Calculated properties

According to PBEsol, the lutetium zirconium titanium phosphide LuZrTi2P2 (I4mm, tetragonal) has a minimum optical phonon frequency ω_min at the Γ point (imaginary modes negative) of 128.0 cm^-1.
According to HSE06, the W-Ni-Zn compound WNi6Zn (P4/mmm, tetragonal) (ε_biax = -1% in the (001) plane) has a minimum optical phonon frequency ω_min at the Γ point (imaginary modes negative) of 129.3 cm^-1.
According to r2SCAN, the Mo-Ru-Co compound MoRu4Co (R3, rhombohedral) (ε_biax = +0.8% in the (0001) plane) has a minimum optical phonon frequency ω_min at the Γ point (imaginary modes negative) of 144.3 cm^-1.
At the PBEsol level, the Ta-W-Ir compound TaWIr6 (P4/mmm, tetragonal) shows a minimum optical phonon frequency ω_min at the Γ point (imaginary modes negative) of 113.2 cm^-1, a phonon contribution to the basal-plane electrical resistivity at room temperature of 10.20 micro-ohm cm, a c-axis resistivity due to electron-phonon scattering at room temperature of 9.911 micro-ohm cm, an electron-phonon coupling parameter of 0.276 and a conduction-electron mean free path at room temperature of 13.57 nm.